First-principles data

Q: What does RPBE//rev-vdW-DF2 give for atomic Ti adsorbed on Si/Ti-terminated Ti5Si3(0001) (remark: the same calculation in rev-vdW-DF2 missed its lab check; its magnetic state may differ from rev-vdW-DF2's)?
A: The formation energy (against Ti(s)) is -0.03 eV.

Task: estimate the r²SCAN+rVV10//rev-vdW-DF2 result for Mo(PF2)(PF3)2 adsorbed on Mo(110) (remark: the same calculation in rev-vdW-DF2 missed its lab check).
Answer: formation energy (against Mo(s), HF(g), PH3(g) and H2(g)) -7.81 eV

Q: What does HISS give for the N_O defect in a-In-Ga-Zn-O with a cation ratio of In:Ga:Zn = 3:1:2 (O site, pre-defect bonds to In of 2.08/2.09/2.12 Å, E_F = E_C, vs. ½N2 and ½O2) (remark: a learned potential made the glass; not checked against measurements, and a related check on crystals missed; one site in one model)?
A: The formation energy (charge +1) is 6.20 eV and the formation energy (charge -1) is 4.15 eV.

Q: What does optB88-vdW//rev-vdW-DF2 give for Al(CH3)2Cl2 adsorbed on Al-terminated γ-TiAl(110) (remark: the same calculation in rev-vdW-DF2 missed its lab check; some starts fell apart, so it may be short-lived)?
A: The formation energy (against Al(s), CH4(g), HCl(g) and H2(g)) is -2.88 eV.

Q: What does rev-vdW-DF2 give for Al(iPr-amd)(CH3) on the Al/Co-terminated CoAl(110) surface (iPr-amd: N,N'-diisopropylacetamidinate) (remark: this method missed its lab check; some starts fell apart, so it may be short-lived)?
A: The formation energy (against Al(s), CH4(g), NH3(g) and H2(g)) is 4.31 eV.

Task: estimate the RPBE//rev-vdW-DF2 result for CH3C(O)O adsorbed on Ir(111) (remark: the same calculation in rev-vdW-DF2 missed its lab check).
Answer: formation energy (against CH4(g), H2O(g) and H2(g)) 2.50 eV

Q: What does r²SCAN give for a near-interface oxygen vacancy at Al2O3/4H-SiC(0001) (4.8 Å into the amorphous Al2O3 from interface 1, the Si face, (0001), of 4H-SiC against Al2O3, at a site bonded to 4 Al, Fermi level at the VBM of 4H-SiC, against O2 molecules) (remark: one site in one model; a lower structure may be missing; not checked against measurements)?
A: The formation energy (charge +2) is 4.44 eV.

Task: estimate the HSE06 result for O_i near the a-HfO2/a-InGaZnO4 interface (0.5 Å into the amorphous HfO2 from interface 1, bonded to 1 O + 1 Zn at charge +2, bonded to 1 Hf + 1 In + 1 Zn at charge -2, Fermi level at the VBM of amorphous InGaZnO4, against O2 molecules) (remark: one site in one model; its depth differs with its charge; not checked against measurements).
Answer: formation energy (charge +1) -0.55 eV and formation energy (charge -1) 3.12 eV

Task: estimate the HISS result for interstitial oxygen in amorphous InGaZnO4 quenched at 3 K/ps (at a site where it rests at charge 0 as a peroxide ion, with O bonded to Ga at 1.89 Å, Zn at 2.01 Å, Ga at 2.27 Å, and O bonded to Ga at 1.96 Å, Zn at 2.26 Å, Fermi level at the conduction band minimum, against ½O2) (remark: a learned potential made the glass; not checked against measurements, and a related check on crystals missed; one site in one model).
Answer: formation energy (charge 0) 1.23 eV and formation energy (charge -2) -1.84 eV

Task: estimate the optB88-vdW//rev-vdW-DF2 result for the cyclo[C(CH2CH3)(O)CHCHCHCH] surface species on rhodium (111) (remark: the same calculation in rev-vdW-DF2 missed its lab check).
Answer: formation energy (against CH4(g), H2O(g) and H2(g)) 5.81 eV

Task: estimate the r²SCAN+rVV10//rev-vdW-DF2 result for CCCCC adsorbed on Al-terminated θ-CuAl2(001) (remark: the same calculation in rev-vdW-DF2 missed its lab check; the surface itself rearranges).
Answer: formation energy (against CH4(g) and H2(g)) 9.53 eV

Task: estimate the RPBE//rev-vdW-DF2 result for adsorbed CH2C(CH)NCH on Si-terminated CoSi2(111) (remark: the same calculation in rev-vdW-DF2 missed its lab check).
Answer: formation energy (against CH4(g), NH3(g) and H2(g)) 6.74 eV